r2SCAN meta-GGA run on K2AgCu3F12 (space group Cm) finished: D(E_F) = 0.22 per eV per atom
r2SCAN meta-GGA run on La12ZnSn3 (space group P4/mmm) finished: D(E_F) = 1.29 per eV per atom
r2SCAN meta-GGA run on AlZn4Ca2Si3 (space group P-4m2, No. 115) finished: D(E_F) = 0.19 per eV per atom
r2SCAN meta-GGA run on MgPtBi (space group F-43m) finished: D(E_F) = 0.37 per eV per atom
r2SCAN meta-GGA run on Zn4Ni4Sc3 (space group Immm, No. 71) finished: D(E_F) = 0.50 per eV per atom
r2SCAN meta-GGA run on Co4ScB (space group P6/mmm, No. 191) finished: D(E_F) = 0.93 per eV per atom
r2SCAN meta-GGA run on Al2Fe (space group Fd-3m, No. 227) finished: D(E_F) = 0.64 per eV per atom
r2SCAN meta-GGA run on La5Ga3 (space group P4/ncc) finished: D(E_F) = 0.77 per eV per atom
r2SCAN meta-GGA run on Ti2MoB2 (space group P4/mbm) finished: D(E_F) = 0.47 per eV per atom
r2SCAN meta-GGA run on Zn3AgPt4Sr2 (space group P-4m2, No. 115) finished: D(E_F) = 0.20 per eV per atom
r2SCAN meta-GGA run on SnPdNb2 (space group Immm, No. 71) finished: D(E_F) = 0.72 per eV per atom
r2SCAN meta-GGA run on NbHfB4 (space group P6/mmm, No. 191) finished: D(E_F) = 0.22 per eV per atom
r2SCAN meta-GGA run on RuWV14 (space group Cmmm, No. 65) finished: D(E_F) = 1.23 per eV per atom
r2SCAN meta-GGA run on Al2AuPdLa (space group P4/nmm, No. 129) finished: D(E_F) = 0.55 per eV per atom
r2SCAN meta-GGA run on Cr3S4 (space group P63/m, No. 176) finished: D(E_F) = 0.45 per eV per atom
r2SCAN meta-GGA run on Li3N-type trisodium nitride finished: D(E_F) = 0.050 per eV per atom
r2SCAN meta-GGA run on Au2Pd6Si (space group Amm2, No. 38) finished: D(E_F) = 0.37 per eV per atom
r2SCAN meta-GGA run on BaNiCuSi (space group P63mc) finished: D(E_F) = 0.48 per eV per atom
r²SCAN+rVV10 run on Tl12PoS5 (space group C2/m, No. 12) finished: D(E_F) = 0.045 per eV per atom
r2SCAN meta-GGA run on NiYGe (space group Imm2, No. 44) finished: D(E_F) = 0.42 per eV per atom
r2SCAN meta-GGA run on Zn2Mg3Ba4 (space group C2/m, No. 12) finished: D(E_F) = 0.65 per eV per atom
r2SCAN meta-GGA run on IrGa (space group C2/m) finished: D(E_F) = 0.67 per eV per atom
r²SCAN+rVV10 run on GaMgRb2Sb2 (space group Ibam, No. 72) finished: D(E_F) = 0.12 per eV per atom
r2SCAN meta-GGA run on TbMgCo4 (space group F-43m) finished: D(E_F) = 1.08 per eV per atom